Computed values

At the rVV10 level, CaFAt (P4/nmm, #129) shows an elastic constant C33 of 30.71 GPa, an elastic constant C44 of 10.85 GPa and a Poisson's ratio (Hill average) of 0.262.
According to mBEEF, LaHO2 (P21/m, #11) has a volume of 13.4 Å³ per atom.
According to r2SCAN+SOC, the (10-10) surface of Ca2PdAl3 (P63/mmc) (9.7 Å film) has a work function of 3.00 eV.
According to r2SCAN meta-GGA, an Al atom occupying a Si lattice site in NaInSi2O6 pyroxene (1 out of 8) has a calculated widest gap near the Fermi level of 3.921 eV and a calculated gap between filled and empty levels of 0.476 eV.
According to SOGGA, tetragonal Heusler FeRh2Sn has a net moment of 0.96 μB per atom. In experiments on FeRh2Sn (I4/mmm), the saturation moment per atom is 0.925 μB (tetragonally distorted Heusler, 4.2 K).
According to SevenNet-l3i5 (machine-learned potential), a Sc atom occupying a Zr lattice site in a sheet of Hf2ZrS4Se2 (1 out of 4) has a substitution energy of 0.03 eV.
According to r2SCAN meta-GGA, the (100) Na2SrCoO4 surface (I-4, #82) (film thickness 5.7 Å) has a net moment of 0.38 μB per atom.
At the r2SCAN-L level, YNiB4 (I4/mmm, #139) shows a density of states within about 0.4 eV of the Fermi level of 0.263 states/eV per atom.
According to r2SCAN meta-GGA, La4BiSb2Te (P-1, #2) has a volume of 35.4 Å³ per atom.
According to vdW-DF, the (11-20) ordered Ba0.5Ca0.5PtGa surface (P-3m1, #164) (film thickness 4.4 Å) (remark: doubtful: it includes the strain energy of another functional's geometry) has a surface energy of 0.77 J/m².
At the HSE06 hybrid DFT level, Sr2TlInI6 (R3) shows a lattice constant a of 8.669 Å and a lattice constant c of 22.43 Å.
At the HSE03 level, the (110) surface of CaMg5La4 (P4/mmm) (11.1 Å film) shows a work function of 3.08 eV.
At the MACE-MPA-0 (machine-learned potential) level, the (11-20) YAlCO surface (R-3m, #166) (film thickness 8.6 Å) shows a surface energy of 1.56 J/m².
According to r2SCAN meta-GGA, the (10-10) surface of CaZnO2 (P3121) (11.0 Å film) has an ionization potential of 4.95 eV.
According to DFT (PBEsol), a neutral Ce-site vacancy (14-fold site) in Ce5Fe2B6 (R-3m, #166) (supercell size: 52 atoms) (remark: doubtful: this method may have relaxed the cell to another structure than the given one) has a density of states within about 0.4 eV of the Fermi level of 1.224 states/eV per atom.
According to PBEsol+DMFT, rutile VO2 (P42/mnm) has a largest lasting moment of a d shell in the paramagnet of 0.646 μB, a largest instantaneous moment of a d shell of 1.573 μB and a mass enhancement of the quasiparticles of 2.042.
According to PET-OMat-S (machine-learned potential), Pt2Ni5Ga2 (C2/m, #12) has a bulk modulus of 188 GPa.
At the MACE-MPA-0 (machine-learned potential) level, ScTaO4 (scandium orthotantalate) (Pnc2, #30) shows a volume of 12.0 Å³ per atom.
At the r2SCAN meta-GGA level, the (101) LiYS2 surface (I41/amd, #141) (film thickness 9.7 Å) shows a surface energy of 0.56 J/m².
According to HSE06 hybrid DFT, the (110) Pd2AgGa surface (P4/mmm, #123) (film thickness 4.1 Å) (remark: doubtful: it includes the strain energy of another functional's geometry) has a surface energy of 1.10 J/m².
At the DFT (PBEsol) level, a vanadium atom occupying a S lattice site in SO3 (sulfur(VI) oxide) (P21/c, #14) (1 out of 8) shows a calculated widest gap near the Fermi level of 2.893 eV and a calculated gap between filled and empty levels of 0.247 eV.
At the MEAM (force field) level, the (0001) Fe3Ni surface (R-3m, #166) (film thickness 6.5 Å) shows a surface energy of 2.45 J/m².
At the HSE06 hybrid DFT level, ordered Hg0.875Zn0.125Te (Pm, #6) shows a calculated gap between filled and empty levels of 0.093 eV.
At the HSE06 hybrid DFT level, a Mn atom occupying a Co lattice site in Ta2CoSi2 (C2/m, #12) (1 out of 6) shows a density of states within about 0.4 eV of the Fermi level of 0.336 states/eV per atom.
According to r2SCAN meta-GGA, a C atom occupying a N lattice site (site 5 of 5) in In4Al2N5P (P3m1, #156) (1 out of 15) has a substitution energy of 2.66 eV.
At the r2SCAN meta-GGA level, CaZn2GaAl (I-4m2, #119) shows an energy of formation of -0.36 eV per atom.
According to r2SCAN meta-GGA, the (110) ZrTiAg surface (I4mm, #107) (film thickness 8.7 Å) has a work function of 3.75 eV.
At the SG4 level, ordered BaMg0.5Zn1.5Si2 (P-4m2, #115) shows a density of states within about 0.4 eV of the Fermi level of 0.253 states/eV per atom.
At the DFT-LDA level, the (010) Nb2W2Mo surface (Fmm2, #42) (film thickness 9.0 Å) shows a density of states within about 0.2 eV of the Fermi level of 0.795 states/eV per atom.
At the HSE06 hybrid DFT level, a neutral Fe-site vacancy in TaFe2Pb3O9 (P-3m1, #164) (relative to the pure elements, supercell of 30 atoms) (remark: doubtful: it includes the strain energy of another functional's geometry) shows a defect formation energy of 7.28 eV.
At the r2SCAN meta-GGA level, the (100) Ti4Co surface (I4/m, #87) (film thickness 14.0 Å) shows a mean distance to the nearest neighbour of 2.516 Å, a distance between the film's outermost nuclei of 13.14 Å and a shortest distance between two atoms of 2.404 Å.
At the HSE06 hybrid DFT level, a Hg atom occupying a Ga lattice site in ScAuGa (P-6m2, #187) (1 out of 12) shows a density of states within about 0.4 eV of the Fermi level of 0.305 states/eV per atom.